{"compound": "tetragonal (P42/nmc) HfO2 with Al on 12.5% of the cation sites and compensating vacancies on 3.12% of the O sites, with the dopants clustered on neighbouring sites", "system": "stress-free, Hf28Al4O62 cell", "method": "HSE06 on r2SCAN+rVV10 geometries", "remark": "the same calculation in r2SCAN+rVV10 missed its lab check; the tetragonal cell is distorted, and is tetragonal only on average", "energy difference from the polar Pca2_1 phase, E − E(Pca2_1) [meV per formula unit]": -6.1}
{"compound": "Ga,F-codoped monoclinic Hf0.5Zr0.5O2 (P21/c) with Ga on 3.12% of cation sites and F on 1.56% of anion sites", "system": "unstressed, disorder represented by a single Zr16Hf15GaO63F quasirandom cell", "method": "DFT (r2SCAN)", "remark": "not checked against measurements", "energy difference from the polar Pca2_1 phase, E − E(Pca2_1) [meV per formula unit]": -55.2}